First-principles data

Within PET-OMat-S (machine-learned potential), cubic Ni3Sb (Pm-3m, no. 221) is found to have a bulk modulus B_0 of 167 GPa.